Calculated properties

| Compound | Symmetry | Case | Functional | Result |
|---|---|---|---|---|
| HfNbTi2O8 | Cmm2 | P substituting for O (site 2 of 4), 1 in 16 | PBEsol | near-Fermi-level density of states (DOS, window half-width ≈ 0.4 eV) 0.220 states/eV per atom; net spin magnetic moment per cell 0.004 Bohr magnetons; maximum local spin moment 0.001 Bohr magnetons |
| W2CoPtP2 | Pmn21 | - | PBE | near-Fermi-level density of states (DOS, window half-width ≈ 0.4 eV) 0.612 states/eV per atom |
| HfTi3Si4 | Pm | neutral Ti vacancy (site 3 of 3), 32-atom cell | PBE | near-Fermi-level density of states (DOS, window half-width ≈ 0.4 eV) 0.446 states/eV per atom |
| AlGaAsN | No. 25 | - | PBEsol | near-Fermi-level density of states (DOS, window half-width ≈ 0.4 eV) 0.151 states/eV per atom; alloy formation enthalpy from the P-4m2 parent compounds Ga2AsN and Al2AsN -3.185 meV per atom |